Compound & Symmetry & Theory & Largest sphere-integrated spin magnetic moment [Bohr magnetons] & Splitting between spin-up and spin-down bands averaged over the top 1 eV of filled states [eV] & Average spin splitting in the lowest 1 eV of unoccupied states [eV] & Energy of the lowest competing magnetic order relative to the lowest altermagnetic order [meV per magnetic atom] \\
\hline
TlPaCl5 & C2/c, #15 & r2SCAN+rVV10 & 0.91 & 0.004 & 0.008 & 0.0 \\